First-principles data

According to r²SCAN, V₈MgO₉ [Pmmn, orthorhombic] has a ΔH_f of -2.3 eV per atom.